DFT results

| crystal | case | functional | E_strain [meV atom⁻¹] |
|---|---|---|---|
| molybdenum oxide MoO₃ | two-dimensional structure, -2% biaxial strain in its plane | r²SCAN | 8.863 |